DFT results

Compound; System; Theory; Remark; qB(reacting W, TS) from Bader charge analysis [e]; qB(reacting C, TS) from Bader charge analysis [e]; qB(reacting H, TS) from Bader charge analysis [e]
bare W(110) surface; "reaction Hf(NMe2)4 → C8H23HfN4* + H* (by C-H scission; Hf(NMe2)4 = tetrakis(dimethylamido)hafnium) at a full inhibitor layer of butanethiol (bound by BuSH → C4H9S* + ½ H2; 6.1 per nm²), less one molecule per cell,, 1.48 nm² periodic slab model"; r2SCAN+rVV10; "an unconfirmed saddle; the reference layer relaxed to a lower form"; 0.17; 0.54; -0.31